crystal	case	method	remark	result
substrate-free Hf0.5Zr0.5O2 film 6 cation layers thick, cut parallel to the (100) plane of the antipolar Pbca crystal	indexed on a 10.0 × 5.2 × 5.1 Å cell, Hf and Zr in alternate planes, at +1.5% biaxial strain, bare	r2SCAN+rVV10	not checked against measurements	average nearest-neighbour bond length in cation plane 1 counted inwards from the surface (mean of upper and lower faces) 2.080 angstrom; average nearest-neighbour bond length in cation plane 2 counted inwards from the surface (mean of upper and lower faces) 2.149 angstrom; average nearest-neighbour bond length in cation plane 3 counted inwards from the surface (mean of upper and lower faces) 2.155 angstrom
unsupported (-101) nanosheet comprising 8 cationic layers of m-ZrO2 (P21/c)	with 1 H2O taken up on each face per 35 Å² cell	r2SCAN+rVV10	not checked against measurements	average nearest-neighbour bond length in cation plane 1 counted inwards from the surface (mean of upper and lower faces) 2.101 angstrom; average nearest-neighbour bond length in cation plane 2 counted inwards from the surface (mean of upper and lower faces) 2.143 angstrom; average nearest-neighbour bond length in cation plane 3 counted inwards from the surface (mean of upper and lower faces) 2.144 angstrom; average nearest-neighbour bond length in cation plane 4 counted inwards from the surface (mean of upper and lower faces) 2.143 angstrom
unsupported (011) nanosheet comprising 8 cationic layers of m-HfO2 (P21/c)	with 1 × (O replaced by 2 F) on each face per 37 Å² cell	r2SCAN+rVV10	not checked against measurements	average nearest-neighbour bond length in cation plane 1 counted inwards from the surface (mean of upper and lower faces) 2.072 angstrom; average nearest-neighbour bond length in cation plane 2 counted inwards from the surface (mean of upper and lower faces) 2.121 angstrom; average nearest-neighbour bond length in cation plane 3 counted inwards from the surface (mean of upper and lower faces) 2.122 angstrom; average nearest-neighbour bond length in cation plane 4 counted inwards from the surface (mean of upper and lower faces) 2.123 angstrom